DFT results

Calculations on the strontium nickel arsenide SrNi2As2 (space group I4/mmm) with r2SCAN yield a solar absorptance of a flat surface of 43 %, a −Re(ε)/Im(ε) at a wavelength of 633 nm of 0.20, a R(633 nm) of 54 %, a visible light transmission (VLT) at 10 nm film thickness of 48 %, a ΔR between polarizations at 633 nm of 32 points and a ratio of the second-largest to the largest principal plasma energy of 1.
Calculations on BaMg5 intermetallic (space group P6/mmm) with r2SCAN yield a solar absorptance of a flat surface of 29 %, a −Re(ε)/Im(ε) at a wavelength of 250 nm of 2.25, a R(250 nm) of 71 %, a visible light transmission (VLT) at 10 nm film thickness of 27 %, a ΔR between polarizations at 250 nm of 5 points and a ratio of the second-largest to the largest principal plasma energy of 0.85.
Calculations on the calcium rhodium silicide CaRh2Si2 (space group I4/mmm) with r²SCAN+rVV10 yield a solar absorptance of a flat surface of 44 %, a −Re(ε)/Im(ε) at a wavelength of 633 nm of 0.05, a R(633 nm) of 53 % and a ΔR between polarizations at 633 nm of 3 points.
With r2SCAN, we obtain for CGeV3 (space group Cmcm) a solar absorptance of a flat surface of 42 %, a −Re(ε)/Im(ε) at a wavelength of 532 nm of 0.00, a R(532 nm) of 51 %, a visible light transmission (VLT) at 10 nm film thickness of 25 %, a ΔR between polarizations at 532 nm of 6 points and a ratio of the second-largest to the largest principal plasma energy of 0.66.
Calculations on BBi2O5 (space group Cmc21) with r2SCAN yield a solar absorptance of a flat surface of 77 %, a −Re(ε)/Im(ε) at a wavelength of 633 nm of 0.00, a R(633 nm) of 11 %, a visible light transmission (VLT) at 10 nm film thickness of 82 %, a ΔR between polarizations at 633 nm of 6 points and a ratio of the second-largest to the largest principal plasma energy of 0.67.
With r2SCAN, we obtain for BaPbSn4 intermetallic (space group P6/mmm) a solar absorptance of a flat surface of 30 %, a −Re(ε)/Im(ε) at a wavelength of 800 nm of 0.66, a R(800 nm) of 68 %, a visible light transmission (VLT) at 10 nm film thickness of 19 % and a ΔR between polarizations at 800 nm of 38 points.
With r2SCAN, we obtain for the magnesium palladium zinc germanide MgPdZnGe (space group F-43m) a solar absorptance of a flat surface of 35 %, a −Re(ε)/Im(ε) at a wavelength of 800 nm of 0.00, a R(800 nm) of 59 %, a visible light transmission (VLT) at 10 nm film thickness of 12 % and a ΔR between polarizations at 800 nm of 0 points.
With r2SCAN, we obtain for LuMo6Se8 (space group R-3) a solar absorptance of a flat surface of 60 %, a −Re(ε)/Im(ε) at a wavelength of 633 nm of 0.00, a R(633 nm) of 46 %, a visible light transmission (VLT) at 10 nm film thickness of 26 %, a ΔR between polarizations at 633 nm of 4 points and a ratio of the second-largest to the largest principal plasma energy of 0.45.
With r2SCAN, we obtain for Zr2AlC MAX phase (space group P63/mmc) a solar absorptance of a flat surface of 50 %, a −Re(ε)/Im(ε) at a wavelength of 450 nm of 0.00, a R(450 nm) of 47 % and a ΔR between polarizations at 450 nm of 1 points.
With r²SCAN+rVV10, we obtain for As3SiZr2 (space group P-4m2) a solar absorptance of a flat surface of 48 %, a −Re(ε)/Im(ε) at a wavelength of 633 nm of 0.00 and a R(633 nm) of 49 %.
Calculations on the strontium calcium indium germanide SrCa2In2Ge (space group Cmcm) with r2SCAN yield a solar absorptance of a flat surface of 51 %, a −Re(ε)/Im(ε) at a wavelength of 532 nm of 0.00, a R(532 nm) of 48 %, a visible light transmission (VLT) at 10 nm film thickness of 27 % and a ΔR between polarizations at 532 nm of 27 points.
Calculations on ThSi2-type barium digermanide (space group I41/amd) with r2SCAN yield a solar absorptance of a flat surface of 50 %, a −Re(ε)/Im(ε) at a wavelength of 800 nm of 0.16, a R(800 nm) of 58 % and a visible light transmission (VLT) at 10 nm film thickness of 45 %.
Calculations on AcNaSb2Te (space group P4/nmm) with r²SCAN+rVV10 yield a solar absorptance of a flat surface of 44 %, a −Re(ε)/Im(ε) at a wavelength of 1064 nm of 2.47, a R(1064 nm) of 68 %, a visible light transmission (VLT) at 10 nm film thickness of 70 % and a ΔR between polarizations at 1064 nm of 67 points.
With r2SCAN, we obtain for SrCu intermetallic (space group P63/mmc) a solar absorptance of a flat surface of 34 %, a −Re(ε)/Im(ε) at a wavelength of 555 nm of 1.42, a R(555 nm) of 65 %, a visible light transmission (VLT) at 10 nm film thickness of 57 %, a ΔR between polarizations at 555 nm of 21 points and a ratio of the second-largest to the largest principal plasma energy of 0.99.
Calculations on HNSc2 (space group R-3m) with r2SCAN yield a solar absorptance of a flat surface of 55 %, a −Re(ε)/Im(ε) at a wavelength of 633 nm of 0.00 and a R(633 nm) of 28 %.
With r²SCAN+rVV10, we obtain for CFOTi2 (space group P3m1) a solar absorptance of a flat surface of 63 %, a −Re(ε)/Im(ε) at a wavelength of 633 nm of 0.00, a R(633 nm) of 35 % and a ΔR between polarizations at 633 nm of 25 points.
With r2SCAN, we obtain for CaLuNi2As2 (space group P63/mmc) a solar absorptance of a flat surface of 53 %, a −Re(ε)/Im(ε) at a wavelength of 633 nm of 0.00, a R(633 nm) of 40 %, a visible light transmission (VLT) at 10 nm film thickness of 37 %, a ΔR between polarizations at 633 nm of 2 points and an average interband ε_2 from 800 to 2500 nm of 21.6.
With r2SCAN, we obtain for the zirconium ruthenium telluride Zr6RuTe2 (space group P-62m) a solar absorptance of a flat surface of 42 %, a −Re(ε)/Im(ε) at a wavelength of 800 nm of 0.04, a R(800 nm) of 62 % and a visible light transmission (VLT) at 10 nm film thickness of 21 %.
Calculations on PdInPb (space group F-43m) with r2SCAN yield a solar absorptance of a flat surface of 26 %, a −Re(ε)/Im(ε) at a wavelength of 800 nm of 0.10, a R(800 nm) of 61 % and a visible light transmission (VLT) at 10 nm film thickness of 19 %.
With r2SCAN, we obtain for the hafnium sulfide Hf2S3 (space group C2/m) a solar absorptance of a flat surface of 51 %, a −Re(ε)/Im(ε) at a wavelength of 633 nm of 0.77, a R(633 nm) of 53 %, a visible light transmission (VLT) at 10 nm film thickness of 66 %, a ΔR between polarizations at 633 nm of 26 points and an average interband ε_2 from 800 to 2500 nm of 12.5.
Calculations on YPd2Si2 (space group I4/mmm) with r2SCAN yield a solar absorptance of a flat surface of 39 %, a −Re(ε)/Im(ε) at a wavelength of 633 nm of 0.49, a R(633 nm) of 59 % and a visible light transmission (VLT) at 10 nm film thickness of 43 %.
Calculations on YCu (space group Pm-3m) with r2SCAN yield a solar absorptance of a flat surface of 38 %, a −Re(ε)/Im(ε) at a wavelength of 555 nm of 0.00, a R(555 nm) of 36 %, a visible light transmission (VLT) at 10 nm film thickness of 51 %, a ΔR between polarizations at 555 nm of 0 points and a ratio of the second-largest to the largest principal plasma energy of 1.
Calculations on the hafnium molybdenum telluride HfMoTe (space group P4/nmm) with r²SCAN+rVV10 yield a solar absorptance of a flat surface of 49 %, a −Re(ε)/Im(ε) at a wavelength of 1064 nm of 0.00, a R(1064 nm) of 54 %, a visible light transmission (VLT) at 10 nm film thickness of 24 % and a ΔR between polarizations at 1064 nm of 16 points.
With r²SCAN+rVV10, we obtain for the yttrium thallium carbide Y2TlC (space group P63/mmc) a solar absorptance of a flat surface of 50 %, a −Re(ε)/Im(ε) at a wavelength of 633 nm of 0.00, a R(633 nm) of 50 %, a visible light transmission (VLT) at 10 nm film thickness of 39 % and a ΔR between polarizations at 633 nm of 14 points.